DFT results

We ran r²SCAN+rVV10 on a 3-atom Mg cluster on α-cristobalite SiO2(101) with 4.9 single silanols per nm² (lowest flat-lying form) (remark: may include a change of the surface itself) and found that its minimum Mg-Mg interatomic distance in the cluster is 3.12 Å, its minimum distance to surface O atoms is 2.15 Å, its Σq_Bader over the cluster atoms is 0.32 e, its m$_s$ of the cluster (Hirshfeld, net) is 0.0 μ_B and its energy to detach the cluster from the support with its shape held frozen (positive if bound) is 0.75 eV. We ran r²SCAN+rVV10 on a 5-atom Mg cluster on bare InP(110) (lowest heaped or upright form) and found that its minimum Mg-Mg interatomic distance in the cluster is 2.89 Å, its minimum distance to surface P atoms is 2.50 Å, its m$_s$ of the cluster (Hirshfeld, net) is 0.0 μ_B and its energy to detach the cluster from the support with its shape held frozen (positive if bound) is 6.79 eV. We ran r²SCAN+rVV10 on magnesium cluster containing 2 atoms, supported on aluminum(111) (lowest-energy 3D or upright configuration) and found that its minimum Mg-Mg interatomic distance in the cluster is 3.05 Å, its minimum distance to surface Al atoms is 2.81 Å, its m$_s$ of the cluster (Hirshfeld, net) is 0.0 μ_B and its energy to detach the cluster from the support with its shape held frozen (positive if bound) is 1.71 eV. We ran r²SCAN+rVV10 on Mg_2 on clean W-terminated WC(0001) (most stable of the structures adsorbed flat) and found that its minimum Mg-Mg interatomic distance in the cluster is 3.01 Å, its minimum distance to surface W atoms is 2.75 Å, its Σq_Bader over the cluster atoms is 2.20 e, its m$_s$ of the cluster (Hirshfeld, net) is 0.0 μ_B and its energy to detach the cluster from the support with its shape held frozen (positive if bound) is 4.10 eV. We ran r²SCAN+rVV10 on a cluster of 4 magnesium atoms on adsorbate-free CoSi$_2$(111) whose surface is a Si-Co-Si trilayer (most stable of the structures adsorbed flat) and found that its minimum Mg-Mg interatomic distance in the cluster is 3.79 Å, its minimum distance to surface Si atoms is 2.58 Å, its Σq_Bader over the cluster atoms is 5.88 e, its m$_s$ of the cluster (Hirshfeld, net) is 0.0 μ_B and its energy to detach the cluster from the support with its shape held frozen (positive if bound) is 10.79 eV.